First-principles data

With TASK, we obtain for oxygen vacancy (V_O) close to the interface between amorphous HfO2 and amorphous SiO2 (0.8 Å into the amorphous SiO2 from interface 1) (remark: one site in one model; one charge is only metastable; a lower state of another sort isn't counted; the same calculation in HSE06 missed its lab check) an ε(0/-2) − E_VBM, a-HfO2 of 5.57 eV.